Computed values

GGA-PBEsol predicts that orthorhombic Ni<sub>6</sub>TiSi<sub>2</sub>Ge<sub>2</sub> [No. 38] has a near-Fermi-level density of states (DOS, window half-width ≈ 0.4 eV) of 0.570 states/eV per atom and an enthalpy of mixing ΔH<sub>mix</sub> from the P-6m2 end members Ni<sub>6</sub>TiGe<sub>4</sub> and Ni<sub>6</sub>TiSi<sub>4</sub> of -12.02 meV per atom. r2SCAN+SOC gives cubic AuAgSb [No. 216] a near-Fermi-level density of states (DOS, window half-width ≈ 0.4 eV) of 0.330 states/eV per atom. r²SCAN predicts that a neutral missing Sr atom in tetragonal SrLaRh<sub>2</sub>N<sub>2</sub> [No. 115] (24-atom cell) (remark: doubtful) has a near-Fermi-level density of states (DOS, window half-width ≈ 0.4 eV) of 0.379 states/eV per atom. r2SCAN+SOC gives Zn replacing Al (site 1 of 2) in tetragonal Rh<sub>5</sub>InAl<sub>4</sub> [No. 123] (1 in 16) a near-Fermi-level density of states (DOS, window half-width ≈ 0.4 eV) of 0.242 states/eV per atom. SOGGA11 gives hexagonal Sc<sub>2</sub>Ni<sub>3</sub>Si [No. 194] a near-Fermi-level density of states (DOS, window half-width ≈ 0.4 eV) of 0.617 states/eV per atom. HSE predicts that Au substituting for Mg in SrMg2In9 [P4/mmm] (1 in 8) has a near-Fermi-level density of states (DOS, window half-width ≈ 0.4 eV) of 0.375 states/eV per atom. SOGGA predicts that Al replacing Zn (12-fold site) in monoclinic YPd<sub>4</sub>Zn<sub>8</sub> [No. 12] (1 in 16) has a near-Fermi-level density of states (DOS, window half-width ≈ 0.4 eV) of 0.431 states/eV per atom. r2SCAN+rVV10 gives Pb replacing As (site 2 of 3) in orthorhombic La<sub>2</sub>VRh<sub>3</sub>As<sub>4</sub> [No. 21] (1 in 12) a near-Fermi-level density of states (DOS, window half-width ≈ 0.4 eV) of 0.483 states/eV per atom, a spin polarisation near the Fermi level of 8.07 %, a total spin magnetic moment of the cell of 7.061 Bohr magnetons and a highest spin moment of any atom of 2.216 Bohr magnetons. BEEF-vdW predicts that Ti2WC2 [R3m] has a near-Fermi-level density of states (DOS, window half-width ≈ 0.4 eV) of 0.348 states/eV per atom. r²SCAN gives orthorhombic Fe<sub>3</sub>Co<sub>3</sub>Ni [No. 42] a near-Fermi-level density of states (DOS, window half-width ≈ 0.4 eV) of 0.708 states/eV per atom, a spin polarisation near the Fermi level of -61.65 % and a highest spin moment of any atom of 2.915 Bohr magnetons. BEEF-vdW predicts that hexagonal ZrCu<sub>2</sub>Ga [No. 194] has a near-Fermi-level density of states (DOS, window half-width ≈ 0.4 eV) of 0.455 states/eV per atom. r2SCAN+D3(BJ)-ATM+SOC gives hexagonal Hf<sub>5</sub>Sn<sub>3</sub> [No. 193] a near-Fermi-level density of states (DOS, window half-width ≈ 0.4 eV) of 0.568 states/eV per atom. HISS gives Ga substituting for Al in Co3Al2Si [P4/mmm] (1 in 8) a near-Fermi-level density of states (DOS, window half-width ≈ 0.4 eV) of 0.244 states/eV per atom, a spin polarisation near the Fermi level of -4.73 %, a total spin magnetic moment of the cell of 8.566 Bohr magnetons and a highest spin moment of any atom of 1.069 Bohr magnetons. r2SCAN+rVV10 gives orthorhombic V<sub>4</sub>Nb<sub>2</sub>MoWTe<sub>16</sub> [No. 38] a near-Fermi-level density of states (DOS, window half-width ≈ 0.4 eV) of 0.394 states/eV per atom and a highest spin moment of any atom of 1.292 Bohr magnetons. HSE predicts that hexagonal YV<sub>6</sub>Sn<sub>6</sub> [No. 191] has a near-Fermi-level density of states (DOS, window half-width ≈ 0.4 eV) of 0.361 states/eV per atom. AM05 predicts that S replacing P in hexagonal Ta<sub>3</sub>AsP<sub>2</sub> [No. 187] (1 in 8) has a near-Fermi-level density of states (DOS, window half-width ≈ 0.4 eV) of 0.193 states/eV per atom. vdW-DF-cx predicts that cubic Nb<sub>6</sub>WAl [No. 200] has a near-Fermi-level density of states (DOS, window half-width ≈ 0.4 eV) of 0.845 states/eV per atom. GGA-PBEsol gives Fe replacing Mo in tetragonal Nb<sub>2</sub>TiMoC<sub>4</sub> [No. 119] (1 in 4) a near-Fermi-level density of states (DOS, window half-width ≈ 0.4 eV) of 0.455 states/eV per atom, a spin polarisation near the Fermi level of -2.72 %, a total spin magnetic moment of the cell of 2.519 Bohr magnetons and a highest spin moment of any atom of 2.076 Bohr magnetons. GGA-PBEsol gives Cu substituting for Fe in D019 Fe3Ga [P63/mmc] (1 in 18) a near-Fermi-level density of states (DOS, window half-width ≈ 0.4 eV) of 0.785 states/eV per atom, a spin polarisation near the Fermi level of -13.93 %, a total spin magnetic moment of the cell of 36.26 Bohr magnetons and a highest spin moment of any atom of 2.238 Bohr magnetons. r2SCAN+rVV10 gives a neutral B-on-Mn antisite defect in orthorhombic MoMn<sub>2</sub>B<sub>4</sub> [No. 71] (35-atom cell) a near-Fermi-level density of states (DOS, window half-width ≈ 0.4 eV) of 0.353 states/eV per atom, a spin polarisation near the Fermi level of -3.65 %, a total spin magnetic moment of the cell of 18.23 Bohr magnetons and a highest spin moment of any atom of 2.340 Bohr magnetons. r2SCAN+SOC predicts that a neutral missing Si atom (site 1 of 3) in monoclinic TiRu<sub>6</sub>Si<sub>5</sub> [No. 12] (36-atom cell) has a near-Fermi-level density of states (DOS, window half-width ≈ 0.4 eV) of 0.203 states/eV per atom. HSE12s predicts that rhombohedral TiW [No. 146] has a near-Fermi-level density of states (DOS, window half-width ≈ 0.4 eV) of 0.637 states/eV per atom. optB88-vdW gives triclinic AgIn<sub>6</sub>Au<sub>5</sub>Sn<sub>3</sub> [No. 1] a near-Fermi-level density of states (DOS, window half-width ≈ 0.4 eV) of 0.351 states/eV per atom. r²SCAN gives neutral C in an interstitial position in tetragonal Ba<sub>2</sub>MgPd<sub>4</sub>Sb<sub>3</sub> [No. 115] (30-atom cell) a near-Fermi-level density of states (DOS, window half-width ≈ 0.4 eV) of 0.370 states/eV per atom.